Q: What does r2SCAN meta-GGA give for Ti₃Ru₄Ge in Im-3m?
A: The net magnetic moment is 0.00 μB/atom.

Q: What does r2SCAN meta-GGA give for Lu4Ni3Si3I in P-6m2?
A: The net magnetic moment is 0.00 μB/atom.

Q: What does r2SCAN+rVV10 give for Zr2S in Pnnm?
A: The net magnetic moment is 0.00 μB/atom.

Task: estimate the r2SCAN meta-GGA result for LaRu3Si2 in P6/mmm.
Answer: net magnetic moment 0.00 μB/atom

Task: estimate the r2SCAN+rVV10 result for Mg6GeSe8 in Fm-3m.
Answer: net magnetic moment 0.00 μB/atom

Q: What does r2SCAN meta-GGA give for Zr₆O₂N in P-31m?
A: The net magnetic moment is 0.00 μB/atom.

Q: What does r2SCAN+rVV10 give for TlLaS₂ in R-3m?
A: The net magnetic moment is 0.00 μB/atom.

Task: estimate the r2SCAN meta-GGA result for LiGe₂SiP₃ in Pmc2₁.
Answer: net magnetic moment 0.00 μB/atom

Q: What does r2SCAN meta-GGA give for Fe₁₃Al in P4/mmm?
A: The net magnetic moment is 2.41 μB/atom.

Q: What does r2SCAN+rVV10 give for Cu₂ZnSnTeSe₃ in Cm?
A: The net magnetic moment is 0.00 μB/atom.

Q: What does r2SCAN meta-GGA give for Pr₂TiN₃ in C2/c (remark: 4f moments left out)?
A: The net magnetic moment is 0.00 μB/atom.

Q: What does r2SCAN meta-GGA give for CrPSe₃ in C2/m?
A: The net magnetic moment is 0.00 μB/atom.

Q: What does r2SCAN meta-GGA give for Mo6Os7Pt2N3 in Cm?
A: The net magnetic moment is 0.00 μB/atom.

Task: estimate the r2SCAN meta-GGA result for CsCl-type RhIn.
Answer: net magnetic moment 0.00 μB/atom

Q: What does HSE06 hybrid DFT give for BaMg₂P₂ in Pnma?
A: The net magnetic moment is 0.00 μB/atom.

Task: estimate the HSE06 hybrid DFT result for Bi₂SiO₄S in Pca2₁.
Answer: net magnetic moment 0.00 μB/atom

Q: What does r2SCAN+rVV10 give for K8Ag8Mg8HfSn7O32 in P1?
A: The net magnetic moment is 0.00 μB/atom.

Q: What does r2SCAN meta-GGA give for ThMg₇B₁₆ in P6/mmm?
A: The net magnetic moment is 0.00 μB/atom.

Q: What does r2SCAN+rVV10 give for Hg3TeSe2 in Cc?
A: The net magnetic moment is 0.00 μB/atom.

Q: What does r2SCAN meta-GGA give for zavaritskite (bismuth oxide fluoride)?
A: The net magnetic moment is 0.00 μB/atom.

Q: What does r2SCAN meta-GGA give for Tl₄SnS₃ in P4/ncc?
A: The net magnetic moment is 0.00 μB/atom.

Task: estimate the rev-vdW-DF2 result for NaPtAsSeS in P2₁.
Answer: net magnetic moment 0.00 μB/atom

Q: What does r2SCAN meta-GGA give for Ti3CO3 in P21/m?
A: The net magnetic moment is 0.00 μB/atom.

Task: estimate the r2SCAN meta-GGA result for IrPb in P63/mmc.
Answer: net magnetic moment 0.00 μB/atom